DFT results

With PBEsol on HSE06 geometries, we obtain for Sc on Hf's site next to Zr on Hf's site in monoclinic HfO2 in P21/c (charge 0, spin 1/2, about C1 symmetry) a net spin on all the Hf atoms of -0.04 electrons, a net spin on all the O atoms of 1.05 electrons, a net spin on all the Sc atoms of -0.01 electrons and a net spin on all the Zr atoms of 0.00 electrons.